Calculated properties

[DFT (PBEsol)] Mg5ZnS2Te4 (space group P3m1): lowest optical phonon frequency at Γ (imaginary shown as negative) = 21.97 cm⁻¹